DFT results

r2SCAN+rVV10 run on rhombohedral La8Sb3Te4S (space group R-3m) finished: centre of gravity of the occupied S 3p states with respect to the Fermi energy = -4.49 eV
r2SCAN shifted to the HSE06 gap run on ScAsTe (space group Pnma) finished: calculated onset–gap separation (E_onset − E_gap) = 0.10 eV, absorption threshold for vertical transitions at α = 10 μm⁻¹ = 1.13 eV, α at 589 nm (direct transitions only) = 47 per μm, ideal solar conversion efficiency of a 0.5 micron thick PV cell without phonon-assisted absorption = 13.9 %
r2SCAN+rVV10 run on triclinic C16H13CuIN2P (space group P-1) finished: me* = 6.40 m0
r2SCAN run on tetragonal Fe2CoPt (space group P4/mmm) finished: ε1 at 633 nm = -4.7, Im(ε) at 633 nm = 34
r2SCAN run on Sn2Nb2O7 (space group C2/m) finished: me* = 1.40 m0
HSE06 run on triclinic CuS2Cl6 (space group P-1) finished: maximum absolute local magnetic moment on Cu (atomic-sphere integration) = 0.55 Bohr magnetons
r2SCAN run on orthorhombic V3Mo2Ru (space group Cmmm) finished: single-crystal elastic constant C44 = 77.1 GPa, single-crystal elastic constant C55 = 79.0 GPa, single-crystal elastic constant C66 = 147 GPa
r2SCAN run on Ni3Ru2Ir4 (space group C2/m) finished: Fermi-level density of states g(EF) in the presence of SOC = 1.08 per eV per atom, atomization energy per atom with SOC = 5.70 eV/atom
r2SCAN+rVV10 run on rhombohedral Cs4K3BaCl8 (space group R-3m) finished: mean imaginary dielectric constant ε₂ due to interband transitions at wavelengths of 800 to 2500 nm = 0.10
r2SCAN+rVV10 run on monoclinic C8H17B10NO (space group P2_1) finished: hole effective mass along the b axis = 22 m0
r2SCAN run on tetragonal Y5Mg4Ag (space group P4/mmm) finished: G = 25.1 GPa, modulus of elasticity = 64.0 GPa, Poisson's coefficient ν = 0.28, ρ = 4.02 g/cm³, bulk modulus −V(∂P/∂V) = 47.6 GPa, AU = 1.7
r2SCAN+rVV10 run on monoclinic ordered Bi2Te2.5Se0.5 (space group C2/m) finished: N_6s(EF) of Bi in states/(eV·Bi atom) = 0.007, N_6p(EF) of Bi in states/(eV·Bi atom) = 0.006, N_5s(EF) of Te in states/(eV·Te atom) = 0.001, N_5p(EF) of Te in states/(eV·Te atom) = 0.059, N_4p(EF) of Se in states/(eV·Se atom) = 0.006
r2SCAN run on K3Ca2PdO6 (space group C2/m) finished: DOS at the Fermi level = 0.61 per eV per atom
r2SCAN+U run on orthorhombic FeSc2PuO8 (space group Cmmm) finished: mean atomic volume = 12.1 A^3/atom
r2SCAN run on delafossite AgScO2 (space group R-3m) finished: average Bader volume per Ag atom = 20.2 Å3, average Bader volume per Sc atom = 8.4 Å3, average Bader volume per O atom = 13.3 Å3
r2SCAN+rVV10 run on triclinic C13H12AgN3S2 (space group P-1) finished: single-crystal elastic constant C24 = 0.8 GPa, single-crystal elastic constant C25 = -2.7 GPa, single-crystal elastic constant C26 = -0.3 GPa, single-crystal elastic constant C34 = -0.2 GPa, single-crystal elastic constant C35 = 3.3 GPa, single-crystal elastic constant C36 = 0.4 GPa
r2SCAN + spin-orbit coupling run on monoclinic BaV2O4(SeO3)2·H2O (space group P2_1/c) finished: Eg (r2SCAN+SOC) = 1.68 eV
r2SCAN+U run on tetragonal BaLuCuFeO5 (space group P4mm) finished: K0 = 120 GPa
r2SCAN+rVV10 run on RbAg2InBr6 (space group R3) finished: minimum In–Br interatomic distance = 2.69 Å, minimum Ag–Br interatomic distance = 2.83 Å, minimum Rb–Br interatomic distance = 3.26 Å
r2SCAN run on orthorhombic RhPt5Cu2 (space group Pbam) finished: E_form = -0.11 eV/atom
r2SCAN+rVV10 run on tetragonal Cu3InTe4 (space group P-4m2) finished: avg. Bader charge (Cu) = 0.21 e, avg. Bader charge (In) = 0.77 e, avg. Bader charge (Te) = -0.35 e
r2SCAN shifted to the HSE06 gap run on Nd2Mn3Sb4S12 (space group P-1) finished: refractive index n for 589 nm light polarised at 18° to the c axis = 3.29, index of refraction at 50° to the a-axis for a wavelength of 589 nm = 3.48, index of refraction at 41° to the a-axis for a wavelength of 589 nm = 3.72
r2SCAN run on La4IrSn (space group C2/c) finished: imaginary part of the interband dielectric function at 0.5 eV = 56, imaginary part of the interband dielectric function at 0.75 eV = 47, imaginary part of the interband dielectric function at 1 eV = 35, imaginary part of the interband dielectric function at 1.25 eV = 28, imaginary part of the interband dielectric function at 1.5 eV = 22, imaginary part of the interband dielectric function at 2 eV = 21
r2SCAN+rVV10 run on CeScBr6 (space group P-31m) finished: m(Ce) = 1.00 Bohr magnetons
r2SCAN run on orthorhombic Sc2CuAl (space group Amm2) finished: imaginary part of the interband dielectric function at 0.5 eV = 55, imaginary part of the interband dielectric function at 0.75 eV = 48, imaginary part of the interband dielectric function at 1 eV = 42, imaginary part of the interband dielectric function at 1.25 eV = 30, imaginary part of the interband dielectric function at 1.5 eV = 19, imaginary part of the interband dielectric function at 2 eV = 12
r2SCAN+rVV10 run on trigonal ZnC2O4·4H2O (space group P3_121) finished: minimum H–O interatomic distance = 0.97 Å, minimum C–O interatomic distance = 1.25 Å, minimum Zn–O interatomic distance = 2.01 Å
r2SCAN+rVV10 run on BiIn2AlS6 (space group C2/c) finished: magnitude of the In quadrupole coupling constant = 202 MHz, position of the highest-frequency peak in the indium NQR spectrum = 32.7 MHz, Vzz at the Al nucleus = -2.30 ×10²¹ V/m², Al-site field-gradient asymmetry parameter = 0.48, magnitude of the Al quadrupole coupling constant = 8.16 MHz, position of the highest-frequency peak in the aluminum NQR spectrum = 2.35 MHz
r2SCAN+U run on Sr2FeSbO6 (space group C2/m) finished: slope of Eg versus pressure = 8.5 meV/GPa, calculated band-gap deformation potential dE_g/d ln V = -1.41 eV, calculated dE_g^dir/d ln V = 0.05 eV, logarithmic volume derivative of the magnetic moment = 0.01, bulk modulus −V(∂P/∂V) = 166 GPa
r2SCAN run on rhombohedral YAgAu4Al2 (space group R-3m) finished: avg. Bader charge (Y) = 1.87 e, avg. Bader charge (Ag) = 0.12 e, avg. Bader charge (Au) = -1.36 e, avg. Bader charge (Al) = 1.72 e
r2SCAN run on LaTaN2S (space group P4mm) finished: energy above the convex hull = 124 meV per atom, cohesive energy (E_coh) = 6.57 eV/atom, ρ = 7.01 g/cm³, heat of formation with spin-orbit effects included = -1.687 eV/atom
r2SCAN+rVV10 run on triclinic C9H10Cl2CuN2 (space group P-1) finished: minimum H–C interatomic distance = 1.08 Å, minimum N–C interatomic distance = 1.29 Å, minimum N–Cu interatomic distance = 1.97 Å, minimum Cu–Cl interatomic distance = 2.21 Å
r2SCAN run on monoclinic Zr4Nb2Ga3N3 (space group C2/c) finished: calculated bandgap = 0.00 eV